trigonal SeTeW [P-3m1], atomically thin sheet, thickness of 3 layers by PBE+D3(BJ) → directional harmonic mean hole mass ⟨1/m_h*⟩⁻¹ 0.674 m0
cubic MoTi [Pm-3m], Ti-site Hf, 1/16 substitution by optB88-vdW → D(E) averaged from about 0.4 eV below to about 0.4 eV above E_F 1.481 states/eV per atom
monoclinic Mo2S3Se3W [Cm], atomically thin sheet, thickness of 2 layers by HSE06@PBE → calculated lowest direct bandgap 2.073 eV
cubic Co3Ir [Pm-3m] by DFT (PBE) (remark: doubtful: it includes the strain energy of another functional's geometry) → ΔH_mix from the Fm-3m end members Ir and Co 69.02 meV atom⁻¹
tetragonal AgAl6Cu [P4/mmm], Cu-site Fe, 1/4 substitution by DFT (LDA) → lattice parameter along the a axis 5.556 Å, cell length c 3.902 Å, mean distance between the dopant and its 12 nearest neighbours 2.689 Å, relative change in volume per atom -1.197 %
hexagonal MoN3W2 [P-6m2], W-site Ta, 1/8 substitution by DFT (PBEsol) → D(E) averaged from about 0.4 eV below to about 0.4 eV above E_F 0.437 states/eV per atom
rhombohedral CuFe [R-3m], (11-20) facet, thickness t = 8.7 Å by DFT (PBE) → D(E) averaged from about 0.2 eV below to about 0.2 eV above E_F 0.767 states/eV per atom, DOS spin polarization near E_F -57.73 %, maximum local spin moment 3.011 μB
ordered Ga0.5Al0.5P, film, in (11-20) orientation,, ~8 Å thick ({110} of the parent cubic lattice) by HSE06@PBE → CBM depth below vacuum 4.02 eV
trigonal ordered In0.5Ga0.5S [P3m1] by PBE+D3(BJ) → formation enthalpy -0.64 eV/atom
C11b tungsten disilicide, Si-site Ge, 1/18 substitution by DFT (PBEsol) → D(E) averaged from about 0.4 eV below to about 0.4 eV above E_F 0.145 states/eV per atom
bcc iron, (0 0 1) facet, thickness t = 15.6 Å by MACE-MPA-0 (machine-learned potential) → surface energy 2.50 J m⁻²; vs experiment: Fe (Im-3m): mean surface energy 1.95 J/m² (in ultra high vacuum or helium)
CuTe (copper monotelluride), atomically thin sheet by r2SCAN+D4 → D(E) averaged from about 0.4 eV below to about 0.4 eV above E_F 0.339 states/eV per atom
Ir2Zn11 [I-43m] by LAK (remark: doubtful: it includes the strain energy of another functional's geometry) → formation enthalpy -0.22 eV/atom
ZnCd3Te4 [P-43m], neutral Li interstitial, 32-atom cell, from the pure elements by PBE+D3(BJ) (remark: doubtful: it includes the strain energy of another functional's geometry) → formation enthalpy 0.13 eV
hexagonal C2HgPbTi4 [P-6m2], neutral missing Ti atom (site 2 of 2), vs. pure elements, 32 atoms/cell by AM05 (remark: doubtful: it includes the strain energy of another functional's geometry) → formation enthalpy 4.71 eV
2H-silicon carbide, (10-10) facet, H-terminated 5.3 Å slab by DFT (PBEsol) → film thickness t between the outermost non-hydrogen atom centers 3.514 Å, shortest distance between non-H atoms 1.876 Å
SnSi2Ge3 [P3m1], (11-20) surface, 6.1 Å film, hydrogen-capped by DFT (PBEsol) → E_surf with the bulk solid and H2 molecules as reference states 0.270 J m⁻²
HfMoSi [Pnma], (001) surface, 16.4 Å film by SevenNet-0 (machine-learned potential) → surface energy 2.28 J m⁻²
layered perovskite LaLiO4Ti, (1 0 0) facet, thickness t = 5.6 Å by DFT (PBE) → calculated lowest direct bandgap 2.063 eV
orthorhombic Rb2Se3 [Cmc21] by DFT (PBE) (remark: doubtful: it includes the strain energy of another functional's geometry) → formation enthalpy -0.79 eV/atom
monoclinic Nb3S3Se4TeW [Cm] by rev-vdW-DF2 → volume per atom 21.4 Å3/atom
kyanite (Al2SiO5) [P-1], Cd substituting for Al (site 3 of 4), 1 in 8 by DFT (r2SCAN) → lattice parameter along the a axis 5.691 Å, lattice parameter b 7.248 Å, cell length c 7.986 Å, mean distance between the dopant and its 6 nearest neighbours 2.157 Å, relative change in volume per atom 5.442 %
monoclinic ordered AlAs0.6Sb0.4 [Cm] by PBEsol+D3(BJ) (remark: doubtful) → directional harmonic mean hole mass ⟨1/m_h*⟩⁻¹ 0.222 m0
orthorhombic AlGaInPSb2 [C2221], (1 1 0) facet, thickness t = 11.5 Å by DFT (PBEsol) → surface energy 0.62 J m⁻²